First-principles data

1. MoMnFeAl [P4mm], +1.2% biaxial strain in the (100) plane: DFT-r2SCAN (remark: without LO-TO splitting) highest zone-center phonon 374 cm⁻¹
2. A15 AuV₃, at the lattice parameters of V₃Ga: DFT-r2SCAN mean distance to the nearest neighbour 2.447 Å, mean distance from the Au site to its 12 nearest neighbours 2.657 Å
3. B1 OZn, under uniaxial strain of -1.5% in the [111] direction, other dimensions fixed: DFT-r2SCAN static dielectric constant 22.3; vs observed: OZn (wurtzite, P63mc): static permittivity 8.2 (clamped (constant strain), infrared reflectivity)
4. AlN₂Sc [R3̄m], -2.4% uniaxial deformation along [112̄0]: SCAN+rVV10 energy relative to the unstrained cell 7.902 meV/atom, uniaxial stress, positive in tension -10.72 GPa
5. Tl2SnPbBr6 [R3]: DFT-PBEsol volume 36.8 Å³ per atom
6. As₂HfTi₂Zr [I4mm]: TPSS density of states within about 0.2 eV of the Fermi level 0.507 states/eV per atom
7. PN2F5 [P1], at 1.5 GPa: HSE06+D3(BJ) (remark: without LO-TO splitting) highest zone-center phonon 2480 cm⁻¹
8. C₃PbSi₃Sn [Pm], -2% isotropic strain within the (001) plane: DFT-r2SCAN volume 15.6 Å³ per atom
9. TmAgSe2 [P-421m]: DFT-PBEsol density 7.766 g/cm³, mean distance to the nearest neighbour 2.699 Å, lattice constant a 6.672 Å, lattice constant c 4.176 Å, mean distance from the Se site to its 5 nearest neighbours 2.763 Å; vs observed: TmAgSe2 (orthorhombic, AgErSe2 type, P212121): density 7.35 g/cm³ (X-ray density)
10. Co₄Ge₃Ti [I4/mmm]: DFT-PBEsol magnetic moment 0.34 μB per atom
11. Si₂Ta [Cmcm]: DFT-PBEsol phonon-limited resistivity at 300 K 37.6 μΩ cm; vs observed: Si2Ta (P6222): resistivity 46 μΩ cm
12. FeLiO₃ [R3̄]: DFT-r2SCAN (remark: doubtful) electron effective mass 5.60 electron masses
13. CdMgSe₃Zn [P1]: DFT-PBEsol volume 25.4 Å³ per atom
14. Ti3NbB4 [Cm]: DFT-HSE06 longitudinal speed of sound in a polycrystal 9.884 km/s, transverse speed of sound in a polycrystal 6.322 km/s, elastic Debye temperature 939.8 K
15. Mg6LaZr [P4/mmm]: TPSS calculated band gap 0.00 eV
16. C₂CaCu [Amm2]: DFT-r2SCAN density of states within about 0.2 eV of the Fermi level 0.288 states/eV per atom, mean Fermi velocity 4.744 10⁵ m/s, Drude plasma energy (mean over directions) 3.849 eV, resistivity times mean free path, ρλ (mean over directions) 17.41 10⁻¹⁶ Ω m²
17. AlGaInN₃ [Pmm2]: TASK electron effective mass 0.21 electron masses
18. RbRhSe₂ [R3m], at the lattice parameters of RbRhS₂: DFT-r2SCAN mean distance to the nearest neighbour 2.634 Å, mean distance from the Se site to its 3 nearest neighbours 2.466 Å
19. NiTa₂W [P4/mmm]: DFT (LDA) volume 15.1 Å³ per atom
20. In4BSb5 [Imm2], +1% biaxial strain in the (001) plane, other dimensions held: rMS-RPBEl density of states within about 0.2 eV of the Fermi level 0.044 states/eV per atom
21. CoMn₃Ni₄ [P4/mmm]: MACE-MPA-0 (machine-learned potential) (remark: not the ground state; without LO-TO splitting) highest zone-center phonon 246 cm⁻¹
22. NaLuPo2 [R-3m]: vdW-DF-C09 electron effective mass 0.39 electron masses
23. InPtZnZr [Imm2]: DFT-HSE06 calculated band gap 0.00 eV
24. Cd₂Mg₃Se₆Zn [P4̄m2]: DFT-PBEsol formation energy -0.90 eV per atom